Computed values

r²SCAN on HSE06 geometries predicts that the Mg$_{B}$ defect in hexagonal BN (at the measured lattice, charge 0, spin 1/2, about C1 symmetry, nucleus: B with 3 N at 1.43 to 1.45 Å, 1.43 Å from the atom with the most spin) (remark: in a test radical the isotropic part was over 25% off the all-electron value) has an isotropic hyperfine parameter a for ¹¹B of -14.2 MHz and a b(¹¹B) (A∥ = a + 2b) of 4.61 MHz.